Simulation summary

## LaCo$_2$B$_2$C (space group I4/mmm)
r2SCAN+rVV10 results
magnetic moment: 0.00 μB per atom